bare Cu(100), ordered monolayer of the alkyne C6H10 (R-C≡CH → RCC* + ½ H2, R = butyl)
functional: BEEF-vdW on rev-vdW-DF2 geometries
remark: not checked against measurements; a small difference, which magnifies errors
reaction energy ΔE<sub>r</sub> per molecule inserted into the monolayer (from 3.94 to 4.51 molecules/nm², negative if downhill): -1.1 eV
reaction energy ΔE<sub>r</sub> per molecule inserted into the monolayer (from 4.51 to 5.26 molecules/nm², negative if downhill): -0.5 eV